Simulation summary

| crystal | system | method | remark | result |
|---|---|---|---|---|
| a-HfSiO4 | reaction Si-O + NH3 → Si-NH2 + H-O of one molecule with one Si-O bond, breaking one 1.59 Å bond picked to give a low-energy product, where the target Si has 4 bonds to O and the outgoing O has 1 to Si and 1 to Hf, meeting at 103° | r2SCAN+rVV10 | a learned potential made the glass | zero-point vibrational energy correction for the pre-reactive complex with respect to the separated molecule and glass 0.16 eV |
| methyl-terminated OSG (SiCOH) with Me/Si = 1.0 (Si22C22O33H66 cell) | reaction Si-CH3 + HBr → Si-Br + CH4 of one molecule with one Si-CH3 bond, for one representative 1.84 Å Si–C bond, attacked Si coordinated by 3 O and 1 C, leaving C by 3 H and 1 Si, at 109°, 112° and 112° to the breaking bond | r2SCAN+rVV10 | the glass is a bond-switching model | zero-point vibrational energy correction for the pre-reactive complex with respect to the separated molecule and glass 0.05 eV; ΔE_ZPE at the TS (vs. free gas + empty glass) 0.08 eV; zero-point energy correction to the energy of reaction (from the gas-phase molecule and the empty glass, with the by-product released as free gas) 0.08 eV |
| a-Zn2SiO4 | reaction Si-O + H2 → Si-H + H-O of one molecule with one Si-O bond, for cleavage of an individual 1.62 Å Si–O bond chosen for a low-lying transition state, target Si bearing 4 O, departing O shared by 1 Si and 2 Zn at 120° and 141° to that bond | r2SCAN+rVV10 | a learned potential made the glass | zero-point vibrational energy correction for the pre-reactive complex with respect to the separated molecule and glass 0.15 eV |
| a-Hf2Si2O5N2 | reaction Si-N + H2 → Si-H + H-N of one molecule with one Si-N bond, at one 1.68 Å bond picked for a low transition state, with the attacked Si bonded to 2 O and 2 N, and the leaving N to 2 Si and 1 Hf at angles of 121° and 128° to the bond | r2SCAN+rVV10 | a learned potential made the glass | zero-point vibrational energy correction for the pre-reactive complex with respect to the separated molecule and glass 0.17 eV |
| a-La2Si2O7 | reaction La-O + CH3OH → La-OCH3 + H-O of one molecule with one La-O bond, one site picked for a low TS, d(La–O) = 2.36 Å, CN(attacked La) = 6 O, CN(leaving O) = 1 Si + 2 La, angles to the bond at O = 101°, 165° | r2SCAN+rVV10 | a learned potential made the glass; other bonds change too | zero-point vibrational energy correction for the pre-reactive complex with respect to the separated molecule and glass 0.08 eV; ΔE_ZPE at the TS (vs. free gas + empty glass) 0.02 eV; ZPVE contribution to the reaction energy ΔEr (w.r.t. the gas-phase reactant and guest-free glass) 0.07 eV |
| amorphous CaMgSi2O6 | reaction Mg-O + NH3 → Mg-NH2 + H-O of one molecule with one Mg-O bond, at one 2.1 Å bond picked for a low transition state, with the attacked Mg bonded to 5 O, and the leaving O to 1 Si, 2 Mg and 1 Ca at angles of 94°, 96° and 163° to the bond | r2SCAN+rVV10 | a learned potential made the glass; other bonds change too | zero-point vibrational energy correction for the pre-reactive complex with respect to the separated molecule and glass 0.15 eV; ΔE_ZPE at the TS (vs. free gas + empty glass) 0.02 eV; ZPVE contribution to the reaction energy ΔEr (w.r.t. the gas-phase reactant and guest-free glass) 0.05 eV |